We ran PET-OMAD-S+D3(BJ) (machine-learned potential) on Cu₂ZnSiS₃Te (No. 8) and found that its volume is 18.7 Å³ per atom.